{"formula": "WMoSeTe3", "sg": "P3m1", "case": "neutral O interstitial, 24-atom cell", "xc": "PBE0@PBE", "calculated largest eigenvalue gap in the neighborhood of the Fermi level [eV]": 1.147, "calculated electronic gap between occupied and empty levels [eV]": 1.147}